First-principles data

crystal	space group	theory	theoretical density [g/cm³]	energy relative to competing phases [meV per atom]	crystal binding energy relative to isolated atoms [eV per atom]
B₃CaN	No. 127	r²SCAN	2.79	221	5.72